r2SCAN predicts that the (100) tetragonal Sc5Ag4In surface (P4/mmm, #123) (4 Ag (out of Ag4In) termination above 5 Sc and, on the other side, In (out of Ag4In) termination above 5 Sc) has an avg. surface energy γs of 1.46 J/m² and an average tensile surface stress (τ11 + τ22)/2 of 1.0 N/m.